Calculated properties

With r²SCAN, we obtain for PaLuSr2O6 [P2_1/c, No. 14] an electron effective mass m* of 39.00 m₀.
Calculations on CsK2Al3F12 [R-3m] with r²SCAN yield a mean atomic volume of 14.9 A^3/atom.
With r2SCAN+rVV10, we obtain for Ga3PTe3 [Cm, No. 8] a nearest-neighbour Ga–P distance of 2.38 angstrom and a nearest-neighbour Ga–Te distance of 2.53 angstrom.
With r²SCAN, we obtain for PtHfY [P4/nmm, No. 129] a nearest-neighbour Hf–Pt distance of 2.69 angstrom and a nearest-neighbour Y–Pt distance of 2.84 angstrom.
Calculations on AcLuSe2 [R-3m, No. 166] with HSE06 yield a calculated VBM–CBM gap of 0.00 eV.
Calculations on Ti3V2Ga3 [Immm] with r²SCAN yield a mean atomic volume of 15.2 A^3/atom.
With r²SCAN, we obtain for Ag8Zn2Sn [C2/m] a ⟨ε2^inter⟩ (800–2500 nm) of 38.
With r2SCAN+U, we obtain for PdNi3Hg3O8 [C2/m, No. 12] a distance to the convex hull of 49 meV/atom, a density of 8.79 g/cm3 and a SOC-corrected formation energy of -0.766 eV per atom.
With r2SCAN+rVV10, we obtain for PuCeBr5 [P2_1/m, No. 11] a magnetic moment of 1.00 μB per atom.
With r2SCAN+U+rVV10, we obtain for Mo2NCl7 [P-1, No. 2] a nearest-neighbour Mo–N distance of 1.71 angstrom and a nearest-neighbour Mo–Cl distance of 2.26 angstrom.
With r2SCAN+U, we obtain for chromium(III) metaphosphate (CrP3O9) [P-6c2, No. 188] a mh* (∥ c) of 6.3 m₀.
Calculations on SnSc4SiC2 [P-6m2, No. 187] with r²SCAN yield a daylight transmittance of a 10 nm film of 31 %, a width of the hyperbolic region of 0.35 eV and a ⟨ε2^inter⟩ (800–2500 nm) of 11.